As substituting for one Ti atom 0.6 Å beneath the Si/Ti-terminated (131) surface of C54 TiSi2, a < b < c setting, As relaxes off-site
functional: rev-vdW-DF2
remark: metastable, as the impurity lies lower away from the site
height of As above the clean surface's top atoms: 1.22 Å
displacement of As from the lattice site: 2.00 Å
distance from As to the nearest Si: 2.43 Å
distance from As to the nearest Ti: 2.60 Å
Bader charge of As: -0.54 e
largest displacement of a host atom: 0.42 Å

substitutional As at the Ir site 0.8 Å below the Si-terminated IrSi(011) surface, arsenic atom shifts off its nominal site on relaxing, crystal axes b < a < c
functional: rev-vdW-DF2
remark: metastable, as the impurity lies lower away from the site
height of As above the clean surface's top atoms: 0.73 Å
displacement of As from the lattice site: 1.71 Å
distance from As to the nearest Ir: 2.45 Å
distance from As to the nearest Si: 2.55 Å
Bader charge of As: -0.04 e
largest displacement of a host atom: 0.25 Å

As in place of one Si atom 4.9 Å below the Ni/Si-terminated NiSi(111) surface, axes b < a < c
functional: rev-vdW-DF2
height of As above the clean surface's top atoms: -4.91 Å
displacement of As from the lattice site: 0.03 Å
distance from As to the nearest Ni: 2.32 Å
distance from As to the nearest Si: 2.74 Å
Bader charge of As: -0.05 e
largest displacement of a host atom: 0.07 Å

substitutional As at the Nb site 1.2 Å below the Si-terminated NbSi2(10-12) surface, As displaced from the lattice site after relaxation
functional: rev-vdW-DF2
remark: metastable, as a structure with a displaced host atom lies lower
height of As above the clean surface's top atoms: -0.13 Å
displacement of As from the lattice site: 1.52 Å
distance from As to the nearest Si: 2.44 Å
distance from As to the nearest Nb: 2.75 Å
Bader charge of As: -0.40 e
largest displacement of a host atom: 0.91 Å

As_Al defect in the topmost plane of the Al-terminated (110) surface of Al3Ta
functional: rev-vdW-DF2
height of As above the clean surface's top atoms: 0.11 Å
displacement of As from the lattice site: 0.11 Å
distance from As to the nearest Al: 2.72 Å
distance from As to the nearest Ta: 2.90 Å
Bader charge of As: -1.29 e
largest displacement of a host atom: 0.04 Å

As_Ni defect 0.2 Å beneath the Al/Ni-terminated (110) surface of NiAl, As displaced from the lattice site after relaxation
functional: rev-vdW-DF2
height of As above the clean surface's top atoms: 1.16 Å
displacement of As from the lattice site: 1.54 Å
distance from As to the nearest Ni: 2.50 Å
distance from As to the nearest Al: 2.54 Å
Bader charge of As: -1.01 e
largest displacement of a host atom: 0.10 Å